Calculated properties

PdAuF4 in C2/c by r²SCAN → states at the Fermi level per eV per atom of its element (Pd 4d) 0.83, states at the Fermi level per eV per atom of its element (Au 5d) 0.21, states at the Fermi level per eV per atom of its element (F 2p) 0.16
monoclinic AuPr2P2O in C2/m by r²SCAN → states at the Fermi level per eV per atom of its element (Pr 5d) 0.095, states at the Fermi level per eV per atom of its element (Au 5d) 0.027, states at the Fermi level per eV per atom of its element (P 3p) 0.059, states at the Fermi level per eV per atom of its element (O 2p) 0.007